Computed values

According to PBEsol, a neutral Te vacancy (site 2 of 5) in Te5Se7 (P1) (36-atom cell, Se-rich) has an energy of formation of 0.76 eV.

At the r2SCAN0 level, ScIn2GaN4 (R-3m) shows a computed direct band gap of 3.464 eV.

According to HSE06, a GeSc2SeTe3(100) slab (Imm2) (d_slab = 8.7 Å) has a computed direct band gap of 1.097 eV.

According to PBEsol, a neutral Se vacancy (site 5 of 7) in Te2Se7 (P1) (36-atom cell) has a computed largest energy gap near the Fermi level of 0.420 eV.

At the WC level, Nb2AsP (Imm2) (remark: doubtful: it includes the strain energy of another functional's geometry) shows an E_f of -0.89 eV per atom.

At the PBE level, a ZnMgO2(11-20) slab (R3m) (d_slab = 6.5 Å) shows an ionization potential of 5.59 eV.

According to optB88-vdW, cubic Laves phase Pt2Ca has a D(E) averaged from about 0.4 eV below to about 0.4 eV above EF of 0.587 states/eV per atom.

At the WC level, a LaSb2(110) slab (Cmce) (d_slab = 8.9 Å) shows a D(E) averaged from about 0.2 eV below to about 0.2 eV above EF of 0.585 states/eV per atom.

According to LDA, a GaAl5N6(10-10) slab (P31m) (d_slab = 9.4 Å) (remark: doubtful: it includes the strain energy of another functional's geometry) has a surface energy γ of 2.52 J/m2.

According to PBE, Al3NiPtRh (C2) has a D(E) averaged from about 0.4 eV below to about 0.4 eV above EF of 0.455 states/eV per atom.

According to PBEsol, AlNi2Ti2Sb (R3m) has a unit-cell edge length a of 4.067 Å and a c of 20.05 Å.

At the MACE-MPA-0 (machine-learned potential) level, SnTaBa2O6 (Fm-3m) shows a Voigt–Reuss–Hill shear modulus of 62.07 GPa, a Hill Young's modulus EH of 151.7 GPa, a Γ-point frequency of the computational cell's topmost phonon branch of 615.7 cm⁻¹, a Poisson's ratio from the Hill-averaged bulk and shear moduli of 0.222, a longitudinal wave velocity of the polycrystalline aggregate of 4.900 km s⁻¹ and a polycrystalline shear wave velocity of 2.928 km s⁻¹.

According to r2SCAN, a β-Si3N4(0001) slab (d_slab = 4.4 Å) (remark: doubtful: it includes the strain energy of another functional's geometry) has a surface energy γ of 3.18 J/m2. As measured, Si3N4 (phase not stated) has a mean surface energy of 1.8 J/m² (clean powder).

At the rSCAN level, a SnHfO4(100) slab (Cmmm) (d_slab = 10.1 Å) (remark: doubtful: it includes the strain energy of another functional's geometry) shows a surface energy γ of 1.31 J/m2.

At the GFN1-xTB (tight binding) level, HfGeSi4N8 (R3m) shows a volume of 9.7 A^3/atom.

At the PBEsol level, an AlLaTe3(100) slab (I-4m2) (d_slab = 8.8 Å) shows a computed direct band gap of 0.464 eV.